Calculated properties

Q: What does HSE06 give for tetragonal ZnCdGeSe4 [I-4]?
A: The theoretical band gap is 2.52 eV.

Q: What does vdW-DF-C09 give for Y4Au3Li [P4/mmm] (+2.4% biaxial strain in the (001) plane)?
A: The theoretical band gap is 0.00 eV.

Q: What does HSE06 give for K2CdHgSb2 [P-6m2]?
A: The theoretical band gap is 0.00 eV.

Task: estimate the HSEsol result for hexagonal HfCu2 [P6/mmm] (+2.25% biaxial strain parallel to (0001), zero out-of-plane strain).
Answer: theoretical band gap 0.00 eV

Task: estimate the HSE06 result for tetragonal Mg2CuGaS4 [I-42m].
Answer: theoretical band gap 2.99 eV

Task: estimate the r2SCAN result for In4NAs3 [Amm2] (-1.5% biaxial strain in the (001) plane).
Answer: theoretical band gap 0.00 eV

As measured, unstrained HfS3 (ZrSe3 type, P21/m) has an optical gap of 2.8 eV (optical absorption).
Task: estimate the rVV10 result for monoclinic HfS3 (hafnium trisulfide) [P21/m] (+5.4% shear, axes [100] and [010]).
Answer: theoretical band gap 0.99 eV

Q: What does r2SCAN give for rhombohedral Co4P4Se3S [R3]?
A: The theoretical band gap is 1.17 eV.

Task: estimate the TM result for Pt7Ag [Fm-3m].
Answer: theoretical band gap 0.00 eV

Task: estimate the HISS+SOC result for tetragonal Nb2Al3 [P4/m].
Answer: theoretical band gap 0.00 eV

Q: What does PBEsol+D3(BJ) give for anti-K2NiF4-type Ca4Bi2O (+6.75% shear, axes [001] and [110])?
A: The theoretical band gap is 0.62 eV.

Q: What does RS-DDH give for ScAgS2 [P-421m]?
A: The theoretical band gap is 1.51 eV.

Task: estimate the HSE06 result for monoclinic MnPdNi10 [C2/m] (remark: doubtful: the cell isn't fully relaxed).
Answer: theoretical band gap 0.00 eV

Q: What does r2SCAN+rVV10 give for trigonal HfZrSe3Te [P3m1] ((0001) in-plane biaxial strain of +2%) (remark: doubtful: the gap is so narrow that the bands may be crossed or inverted)?
A: The theoretical band gap is 0.07 eV.

Q: What does rVV10 give for monoclinic TeSe2 [C2] (under uniaxial strain of -1% in the [010] direction) (remark: doubtful: it relaxed to a cell whose proportions differ from the given one's by over 8%)?
A: The theoretical band gap is 0.33 eV.

When unstrained Si3N4 (c (cubic), Fd-3m) is measured, the band gap is 4.8 eV.
Q: What does DD-r2SCANH give for gamma-Si3N4 [Fd-3m] (+4.5% uniaxial strain along [111])?
A: The theoretical band gap is 4.88 eV.

Task: estimate the r2SCAN result for orthorhombic BaSrCd4In2Ga2 [Amm2].
Answer: theoretical band gap 0.00 eV

Q: What does HSE06 give for Ga4AlAs3Sb2 [R3m] (-2.4% biaxial strain in the (10-10) plane)?
A: The theoretical band gap is 0.38 eV.

Q: What does evGW0@r2SCAN give for SrMgS2O8 [R-3] (on the lattice of BaMgS2O8)?
A: The theoretical band gap is 9.16 eV.

Q: What does HSE06 give for orthorhombic In5As3O3 [Pmm2]?
A: The theoretical band gap is 0.00 eV.

Task: estimate the HSE06 result for monoclinic SnZrSi2O7 [C2] (using the SnZrGe2O7 cell parameters).
Answer: theoretical band gap 4.23 eV

Q: What does HSE06 give for orthorhombic Sc3TaO7 [C2221]?
A: The theoretical band gap is 5.14 eV.

Task: estimate the r2SCAN result for monoclinic ordered Ta0.5Nb0.5As [Pc].
Answer: theoretical band gap 0.00 eV

Task: estimate the HSE06 result for tetragonal RhCu2In [P4/mmm] (under uniaxial strain of +1.2% in the [001] direction).
Answer: theoretical band gap 0.00 eV

Q: What does TASK give for Pt4Si3Ge [Pm] (-3% uniaxial strain along [001], other dimensions held)?
A: The theoretical band gap is 0.00 eV.

Task: estimate the r2SCAN result for rhombohedral Ca3ZnV2O8 [R-3m].
Answer: theoretical band gap 0.00 eV

Q: What does HISS give for TaAlSi [P3212]?
A: The theoretical band gap is 0.00 eV.

Q: What does HSE06 give for orthorhombic CdMg2S2Se [Cmc21]?
A: The theoretical band gap is 3.42 eV.

Q: What does PBEsol give for CdZn4S3Se2 [R3m] (on the lattice of MgZn4S3Se2)?
A: The theoretical band gap is 1.24 eV.

Task: estimate the r2SCAN+SOC result for Ba2Au4ZnGaIn2 [C222] (-1% biaxial strain in the (001) plane).
Answer: theoretical band gap 0.00 eV

Q: What does r2SCAN+D3(BJ) give for triclinic YBrCl2 [P1]?
A: The theoretical band gap is 4.56 eV.

Task: estimate the LDA result for ZrTiN2 [R-3m].
Answer: theoretical band gap 0.00 eV